Calculated properties

Within LDA, BaIr₂In₅(1 0 0) [Immm] (film thickness 10.9 Å) is found to have an electron work function of 3.80 eV. Within MACE-MPA-0 (machine-learned potential), BaCuGa₂(0 0 1) [Cmcm] (film thickness 3.5 Å) is found to have a surface energy σ of 0.76 J/m^2. Within PET-OMat-S (machine-learned potential), As substituting for Pt in L10 CoPt [P4/mmm] (1 in 16) is found to have a substitutional energy of 0.64 eV. A neutral P interstitial in Ba3Cu4P4 [P-3m1] (33-atom cell) was studied in r2SCAN+SOC, where its N(E) within ~0.4 eV of E_F equals 0.279 states/eV per atom. Within rVV10, SnZrO₃ [R3̄] is found to have an enthalpy of formation of -2.66 eV/atom. Fe₄CoGa [Cm] was studied in MACE-MPA-0 (machine-learned potential), where its Hill-averaged shear modulus G_H equals 80.51 GPa, its isotropic Young's modulus in the Voigt–Reuss–Hill (VRH) scheme equals 211.0 GPa, its highest Gamma-point phonon wavenumber of the calculated cell equals 280.4 cm-1, its Voigt-Reuss-Hill Poisson ratio ν_VRH equals 0.310, its polycrystalline longitudinal sound velocity equals 6.019 km/s and its isotropic aggregate V_S equals 3.157 km/s. Within PET-MAD-S 1.6 (machine-learned potential), CaMg₅Se₆ [P31m] is found to have an enthalpy of formation of -1.56 eV/atom. Within r2SCAN, a neutral Cd vacancy (site 3 of 3) in Cd₃HgZn₂Te₆ [P3m1] (36-atom simulation cell, with respect to the elemental phases) (remark: doubtful: it includes the strain energy of another functional's geometry) is found to have a formation energy of 2.18 eV. HgZn2SSe2 [Pm] was studied in HSE06, where its calculated widest DOS gap near the Fermi level E_F equals 1.295 eV and its calculated E_LUMO − E_HOMO equals 1.295 eV. Rb₂MnHgCl₆(1 0 0) [Fm3̄m] (film thickness 7.2 Å) was studied in r2SCAN (remark: not the ground state; doubtful: the run may have ended in a false, metastable or unconverged electronic or spin state), where its E_vac − E_VBM equals 6.48 eV. Within r2SCAN, a neutral Te vacancy (site 3 of 6) in Mg3HgZn2Te6 [P3m1] (36-atom cell) is found to have a mean outward displacement of first-shell atoms from the defect site of -0.478 Å and a maximum host-atom displacement Δr_max of 0.854 Å. Ba₂AuCu(0 1 0) [Amm2] (film thickness 6.8 Å) was studied in HSE06, where its electron work function equals 2.88 eV. Within r2SCAN, Ni₃Sn₂Sb₂ [Cm] is found to have an enthalpy of formation of -0.16 eV/atom. BiSbS₃ [C2/m] was studied in rev-vdW-DF2, where its conduction-band effective mass equals 0.22 m0. Within r2SCAN, Mg₂La₈In(0 0 1) [C2/m] (film thickness 7.6 Å) is found to have an electron work function of 2.94 eV. Hg substituting for Al in FeAl [Pm-3m] (25% Hg) was studied in PBEsol, where its N(E) within ~0.4 eV of E_F equals 1.138 states/eV per atom, its spin polarisation of the electronic states near the Fermi level equals -51.87 %, its net spin magnetization integrated over the cell equals 3.998 μB and its maximum local spin moment equals 1.075 μB. HfRh₆Al₅(0 1 0) [Cmmm] (film thickness 18.9 Å) was studied in SOGGA, where its N(E) within ~0.2 eV of E_F equals 0.448 states/eV per atom. Zr2AlSi2 [P-1] was studied in r2SCAN, where its N(E) within ~0.4 eV of E_F equals 0.418 states/eV per atom. Cu₈Si [I4/mmm] was studied in PET-OMat-S (machine-learned potential), where its softest optical mode frequency at q = 0 (negative if unstable) equals 130.2 cm-1. Within rVV10, Ti at the In position (3-fold site) in In₃Se₄ [R3̄m] (sublattice concentration 1/12) (remark: doubtful) is found to have a substitutional energy of -1.14 eV. The (100) surface of CaMg5La2 [I4/mmm] (12.4 Å film) was studied in mTASK, where its electron work function equals 2.67 eV. A neutral Ta antisite on the Co site (site 1 of 2) in TaCo₆Al [P6̄m2] (24-atom supercell) was studied in HSE06, where its N(E) within ~0.4 eV of E_F equals 0.274 states/eV per atom, its spin polarisation of the electronic states near the Fermi level equals 4.84 %, its net spin magnetization integrated over the cell equals 22.42 μB and its maximum local spin moment equals 1.783 μB. Within rigid-ion Morse (force field), BaSrTiSnO6 [F-43m] (remark: doubtful: the cell and its end members may not have kept one structure) is found to have a ΔH_mix relative to Ba₂TiSnO₆ (Fm3̄m) and Sr₂TiSnO₆ (Fm3̄m) of 4.221 meV atom⁻¹. A neutral Sc vacancy (next to 2 C and 4 N) in Sc₅CN₄ [I4/m] (30-atom supercell) was studied in PBEsol, where its N(E) within ~0.4 eV of E_F equals 0.410 states/eV per atom.